DFT results

Au5 Ti3 (P4/mmm, no. 123) / BEEF-vdW / reflectance at 589 nm: 48.76 % / refractive index at 589 nm: 3.072 / extinction coefficient at 589 nm: 2.720 / refractive index at 193 nm: 1.068 / extinction coefficient at 193 nm: 2.346